{"formula": "rearranged form of bare monoclinic HfO2(001), then modified (O replaced by 2 F: 8.5 per nm²)", "case": "recoil ejection of HfF from the surface, kick along the outward normal to the group HfF as a whole, which has 1 Hf-O and 5 Hf-F bonds to the surface and whose Hf lies 1.57 Å below the highest atom, 1.06 nm² cell at 0 K", "xc": "HSE06 on r2SCAN geometries", "remark": "not checked against measurements", "neutral HfF removal energy at frozen geometry [eV]": 21.92}
{"formula": "initially bare TiN(100), with N replaced by 2 O at 11.2 per nm²", "case": "recoil ejection of TiO from the surface, kick along the outward normal to the group TiO as a whole with ligands that it shared with its neighbours, which has 4 Ti-O and 2 O-Ti bonds to the surface and whose Ti lies 0.44 Å below the highest atom, 0.71 nm² cell at 0 K", "xc": "PBEsol on r2SCAN geometries", "remark": "not checked against measurements", "neutral TiO removal energy at frozen geometry [eV]": 11.41}
{"formula": "bare p(2×2) buckled-dimer (100) surface of silicon modified by adding 10.2 bromine atoms per square nanometer", "case": "recoil ejection of Br from the surface, kick along the outward normal to the Br atom, which has 1 Br-Si bond to the surface and is outermost, 1.18 nm² cell at 0 K", "xc": "DFT (r2SCAN)", "remark": "this method missed its lab check on differences between elements' cohesive energies", "rigid dissociation energy for loss of neutral Br (no atoms relaxed) [eV]": 3.55}
{"formula": "Si0.5Ge0.5(100)-(2×1), with one H on each dimer atom", "case": "recoil ejection of H from the surface, kick 50° from the outward normal at a random open azimuth to the H atom, which has 1 H-Ge bond to the surface and is outermost, 1.22 nm² cell at 0 K", "xc": "PBEsol on r2SCAN geometries", "remark": "not checked against measurements", "rigid dissociation energy for loss of neutral H (no atoms relaxed) [eV]": 3.16}
{"formula": "Cl/Al(100) at a coverage of 6.3 atoms/nm²", "case": "recoil ejection of AlCl from the surface, kick along the outward normal to the group fragment of 1 Al and 1 Cl as a whole with ligands that it shared with its neighbours, which has 7 Al-Al and 1 Cl-Al bonds to the surface and whose Al lies 5.03 Å below the highest atom, 1.27 nm² cell at 0 K", "xc": "RPBE on r2SCAN geometries", "remark": "the same calculation in r2SCAN missed its lab check on differences between elements' cohesive energies", "frozen-atom removal energy (to take neutral fragment of 1 Al and 1 Cl far away with every atom frozen) [eV]": 3.12}
{"formula": "amorphous SiO2 with a free OH surface concentration of 1.4 × 10¹⁴ cm⁻²", "case": "recoil ejection of Si from the surface, kick along the outward normal to the Si atom, which has 4 Si-O bonds to the surface and lies 1.27 Å below the highest atom, 1.45 nm² cell at 0 K", "xc": "RPBE on r2SCAN geometries", "remark": "not checked against measurements; a learned potential made the glass", "rigid dissociation energy for loss of neutral Si (no atoms relaxed) [eV]": 17.97}